At the PBE level, Mg2IrH7 in Fm-3m shows a crystal density of 5.53 g/cm3, a decomposition energy ΔEd (compound minus competing phases) of 112 meV per atom and an atomisation energy per atom of 2.79 eV/atom.

At the PBE level, FeCoSi₂ in No. 4 shows a crystal density of 6.44 g/cm3, a decomposition energy ΔEd (compound minus competing phases) of 3 meV per atom, an atomisation energy per atom of 5.32 eV/atom and a total DOS at the Fermi energy of 0.14 per eV per atom.

At the r2SCAN level, ScZr₃As₄ in No. 123 shows a mean atomic volume of 20.3 Å^3/atom.

According to r2SCAN, LiBeBN2 in I-4m2 has an E_f of -0.96 eV/atom.